BiTh2N2 [I4/mmm] | HSE06 | formation energy from the elements -1.63 eV/atom
hexagonal perovskite Ba3MgSb2O9 | r2SCAN | formation energy from the elements -2.53 eV/atom
ZrTi2Al [Cmcm] | r2SCAN | formation energy from the elements -0.28 eV/atom
CsLaS2 [R-3m] | r2SCAN+rVV10 | formation energy from the elements -2.19 eV/atom
LaThRu4 [P-3m1] | PBE | formation energy from the elements -0.21 eV/atom
Cs5GdO4 [P2_1/m] | r2SCAN | formation energy from the elements -1.78 eV/atom
YOBr [Pmmn] | rev-vdW-DF2 | formation energy from the elements -3.01 eV/atom
Ba2BiSbO6 [C2/m] | r2SCAN | formation energy from the elements -2.24 eV/atom